First-principles data

## La8P4Se2S (space group C2/m)
r2SCAN+D4 results
mean density of states in a window of roughly ±0.4 eV centred on EF: 0.547 states/eV per atom
mixing enthalpy with respect to C2/m La8P4S3 and C2/m La8P4Se3: 6.535 meV per atom

## TaPd3 (space group P21/m), Ni incorporated on the Pd sublattice (NiPd) (site 4 of 4), 1 out of 24
WC results
mean density of states in a window of roughly ±0.4 eV centred on EF: 0.446 states/eV per atom

## Mn3TeO8 (space group C2/m)
BEEF-vdW results
remark: not the ground state
mean density of states in a window of roughly ±0.4 eV centred on EF: 0.233 states/eV per atom
DOS spin polarization near EF: 60.51 %
maximum local spin moment: 3.495 μB

## TaCoTe5 (space group Cmcm)
MS-B86bl results
mean density of states in a window of roughly ±0.4 eV centred on EF: 0.468 states/eV per atom

## Y2Pt3AlSi4 (space group P-4m2), neutral vacant Pt site (VPt) (4-fold site), cell size N_atoms = 30
r²SCAN results
mean density of states in a window of roughly ±0.4 eV centred on EF: 0.287 states/eV per atom

## Pt2Cu3 (space group P42/m), Ga incorporated on the Pt sublattice (GaPt), 1 out of 12
HSE12s results
mean density of states in a window of roughly ±0.4 eV centred on EF: 0.284 states/eV per atom

## Fe6NiPtN2 (space group Fm-3m)
PBEsol+SOC results
mean density of states in a window of roughly ±0.4 eV centred on EF: 0.977 states/eV per atom
maximum local spin moment: 2.460 μB
magnitude of the largest atomic orbital magnetic moment: 0.119 μB

## PtTe2 (space group P-3m1), Re substituting for Pt, 1 in 9
PBEsol results
mean density of states in a window of roughly ±0.4 eV centred on EF: 0.430 states/eV per atom

## Ir6NiGa5 (space group Immm)
HSE06 results
mean density of states in a window of roughly ±0.4 eV centred on EF: 0.128 states/eV per atom
DOS spin polarization near EF: -1.17 %
maximum local spin moment: 1.326 μB

## TiCu3O4 (space group Cm)
MS-PBEl results
mean density of states in a window of roughly ±0.4 eV centred on EF: 0.476 states/eV per atom

## Zr2Ti3NbN6 (space group P3m1)
MS0 results
mean density of states in a window of roughly ±0.4 eV centred on EF: 0.385 states/eV per atom

## Ti2Sn3Se10 (space group P-1), Bi substituting for Se (site 2 of 5), 1 in 20
r2SCAN+D3(BJ) results
mean density of states in a window of roughly ±0.4 eV centred on EF: 0.200 states/eV per atom

## Ti2C (space group I41/amd), P incorporated on the C sublattice (PC), 1 out of 8
HSE06 results
mean density of states in a window of roughly ±0.4 eV centred on EF: 0.356 states/eV per atom

## Ti5Se8 (space group C2/m), neutral B in an interstitial position (B_i), cell size N_atoms = 26
r²SCAN results
mean density of states in a window of roughly ±0.4 eV centred on EF: 0.608 states/eV per atom

## In2AlN2As (space group Imm2), neutral vacant Al site (VAl), cell size N_atoms = 30
r2SCAN+SOC results
mean density of states in a window of roughly ±0.4 eV centred on EF: 0.100 states/eV per atom

## CoAl2 (space group P4/mmm)
r2SCAN+SOC results
mean density of states in a window of roughly ±0.4 eV centred on EF: 0.395 states/eV per atom

## Ir3PtGa4 (space group P4/mmm), neutral antisite Ga on the Ir sublattice (GaIr) (next to 8 Ga, 5 Ir and 1 Pt), cell size N_atoms = 32
r²SCAN results
mean density of states in a window of roughly ±0.4 eV centred on EF: 0.270 states/eV per atom

## FeCo4Ni8 (space group C2/m)
HSE06 results
mean density of states in a window of roughly ±0.4 eV centred on EF: 0.367 states/eV per atom
DOS spin polarization near EF: -42.99 %
maximum local spin moment: 3.332 μB

## Ta4Ir4Al7Pb (space group Fmm2), close pair
MS-B86bl results
mean density of states in a window of roughly ±0.4 eV centred on EF: 0.352 states/eV per atom

## Au2Cu3 (space group R-3m), neutral vacant Cu site (VCu), cell size N_atoms = 35
r²SCAN results
mean density of states in a window of roughly ±0.4 eV centred on EF: 0.280 states/eV per atom

## SrNi3Ge2 (space group P63/mmc)
PBEsol results
mean density of states in a window of roughly ±0.4 eV centred on EF: 0.566 states/eV per atom

## ZrTaC2 (space group P3m1), Hf incorporated on the Ta sublattice (HfTa) (site 2 of 3), 1 out of 9
r²SCAN results
mean density of states in a window of roughly ±0.4 eV centred on EF: 0.244 states/eV per atom

## Mg2Si (space group Pnma), Sb incorporated on the Si sublattice (SbSi), 1 out of 16
PBEsol results
mean density of states in a window of roughly ±0.4 eV centred on EF: 0.217 states/eV per atom

## Sc3FeSi3 (space group C2/m), Ti incorporated on the Sc sublattice (TiSc) (10-fold site), 1 out of 18
HSE06 results
mean density of states in a window of roughly ±0.4 eV centred on EF: 0.403 states/eV per atom